1. amorphous 2:1:3 indium-gallium-zinc oxide, O atom (bonded to 1 In, 1 Ga and 1 Zn; 3.04 Å from the defect) at interstitial H (charge -1; as a hydroxyl; nearest metals Zn at 2.4 Å, Zn at 2.5 Å, In at 2.6 Å, In at 2.6 Å and In at 2.7 Å): LAK on r²SCAN geometries (remark: such values missed their lab check; a learned potential made the glass; metals trap two of the electrons, and in HSE06 such forms are almost never as stable as charge +1; includes a lasting rearrangement of the glass) C_Q(¹⁷O) -4.98 MHz
2. heavily nitrogen-doped 4H-SiC (P6_3mc) with 0.781% carbon-site substitution (3.8×10²⁰ cm⁻³), periodic array of neutral dopants, site beside 4 Si (hexagonal), at the undoped r2SCAN lattice, site symmetry 3m, no spin-orbit coupling: LAK on r²SCAN geometries (remark: not checked against measurements; another form is close in energy, and other methods may prefer it) shift of the lowest split CBM level upon doping -0.069 eV, unfolded spectral weight of the lowest component of the split conduction band minimum 24 %, doping-induced shift of the second-lowest level of the split conduction band edge -0.013 eV, spectral weight of the second-lowest sublevel of the split CBM 74 %
3. amorphous 3:1:2 indium-gallium-zinc oxide, In atom (with a share of the trapped electrons; neighbours O at 2.08, 2.12, 2.19, 2.20 and 2.34 Å; nearest metal Ga at 3.07 Å; 2.19 Å from the defect) at an O vacancy holding one H (charge -1; as H on metal; the missing O was bonded to 3 In; nearest metals In at 1.5 Å, In at 2.2 Å, Ga at 2.5 Å, In at 2.7 Å and In at 3.5 Å): r2SCAN meta-GGA (remark: such values missed their lab check, which had only other elements; a learned potential made the glass; it may ionize in a larger cell; metals trap two of the electrons, and in HSE06 such forms are almost never as stable as charge +1; includes a lasting rearrangement of the glass) ¹¹⁵In NQCC (C_Q) -282 MHz, asymmetry parameter of the nuclear quadrupole interaction 0.42
4. atomic Co adsorbed on Co/Si-terminated CoSi2(110): rev-vdW-DF2 (remark: this method missed its lab check) ΔE_f (reference: Co(s)) -1.18 eV
5. Al2O3 on In3GaZn2O8 (both amorphous), Zn atom (bonded to 4 O at 1.90 to 2.29 Å; 2.2 Å from the defect's centre; 3.3 Å into the amorphous In3GaZn2O8 from the interface) at an O vacancy (charge +2; 2.8 Å into the amorphous In3GaZn2O8 from the interface) in a stack: r²SCAN ΔSCF on HSE06 geometries (remark: atoms' shifts narrowly missed their lab check; one small model of the interface; includes a wider rearrangement of the stack; atoms move off their sites) Zn 2p chemical shift relative to the same atom in the absence of the defect 1.02 eV
6. fully strained (unrelaxed in-plane) epitaxial Ti layer on Au(111), 3 monolayers: r²SCAN+rVV10 surface work function 4.15 eV, shortest interfacial bond length to substrate Au 2.77 Å, abs(m_s) per atom in the topmost layer, Hirshfeld partitioning 1.28 μ_B, top-layer d-band center, ε_d − E_F 1.25 eV
7. CH_ads + O_ads → OH_ads + C_ads on the (111) surface of iridium: RPBE//rev-vdW-DF2 E_TS − E_IS, with the reactants adsorbed separately as the initial state 1.95 eV
8. gas-phase reaction [In(OMe)]2 → 2 In(OMe): ωB97M(2)//PBE0-D3(BJ) (remark: not checked against measurements) dissociation enthalpy ΔH at 298 K 158.4 kJ mol⁻¹
9. the aqueous cleavage of the Si-N bond of Si(NH2)3-NHSiF3 (a cluster model of silicon nitride) by water, 3 further explicit waters, in pure water, an alternative to the lowest path found, associative path: ωB97M-V/C-PCM//B3LYP-D4 (remark: this method missed its lab check; ωB97M-V's Si-N barriers are far below those from measured etch rates) ΔG‡ at 25 °C (maximum rise in G from the reactants or any prior minimum) 90.1 kJ mol⁻¹
10. H-transfer step from adsorbed CCHCCHCHO to the Ru(0001) surface, CCHCCHCHO* → CCHCCHCO* + H*: harmonic transition-state theory on r²SCAN+rVV10//rev-vdW-DF2 (remark: the same calculation in rev-vdW-DF2 missed its lab check on barriers) log10(k_f/s⁻¹) at 200 °C 12.7, log10(k_f/s⁻¹) at 300 °C 12.7, log10(k_f/s⁻¹) at 400 °C 12.8, log10 of the reverse reaction rate per site in s⁻¹ at unit coverages and 300 °C 8.3
11. Al(N(CH3)2)F2 adsorbed on Al/Ir-terminated IrAl(110): detailed balance with unit sticking on optB88-vdW//rev-vdW-DF2 (remark: the same calculation in rev-vdW-DF2 missed its lab check on binding energies) log10 of the desorption rate constant in s⁻¹ at 200 °C -9.7, log10 of the desorption rate constant in s⁻¹ at 300 °C -4.8, log10 of the desorption rate constant in s⁻¹ at 400 °C -1.4
12. non-crystalline HfO2 with 6.7 surface OH groups per square nanometer, reaction O-H* + GeH4 → O-GeH3* + H2, 1.19 nm² cell: HSE06-D3(BJ)//r²SCAN+rVV10 (remark: not checked against measurements; one patch of a glass that a learned potential made) reaction energy from the separated reactants to the adsorbed products 0.14 eV, net reaction energy with reactants and products at infinite separation 0.25 eV, gaseous product desorption energy 0.11 eV